Ag1 Cu2 Fr1 Se2 (space group C2/m), +2% biaxial strain in the (010) plane by DFT (PBEsol) => softest optical mode frequency at q = 0 (negative if unstable) 35.81 cm-1, mean clamped-ion dielectric constant 5.379, long-wavelength index of refraction (isotropic average) 2.319